Computed values

According to DFT-r2SCAN, copper incorporated on the iridium sublattice (Cu_Ir) in Ca2RuIrSn4 (space group Amm2, No. 38) (1 in 4) has an energy of substitution of 0.97 eV. At the DFT-HSE06 level, lithium incorporated on the gallium sublattice (Li_Ga) (10-fold site) in BaZn2Ga6 (space group P4/mmm, No. 123) (1 in 24) shows an energy of substitution of -0.77 eV.